Computed values

* tritin tetroxide (Sn3O4) (P42/mbc), (110) surface: r²SCAN ionization energy 4.8 eV
* (20-23)-oriented As1 Mo2 Si1 surface (P-6m2): r²SCAN surface energy 2.2 J/m²
* Al2 As4 Sn1 Zn1 (I-42m): r²SCAN density 4.65 g/cm³, energy above competing phases 6 meV/atom, cohesive energy 3.35 eV/atom
* Al5 Fe10 Ta4 Tb1 (I4/mmm), double counting: fixed, bands: r2scan, kelvin: 600: r²SCAN+DMFT at 600 K with a fixed double counting resistivity's change with a tenth of the assumed scattering rate 68 %
* K2BaCu2O3 (Amm2): r²SCAN+U bulk modulus 48 GPa
* Ga1 Ge1 N4 P1 (R3): r²SCAN magnetic moment 0.0 μB per atom
* Rh3 Se4 (C2/m): optB86b-vdW magnetic moment 0.0 μB per atom
* O12 Sm6 Ta1 (R-3): derived from Berry phases for the Born charges (r²SCAN) largest principal Born charge of Ta 7.24 e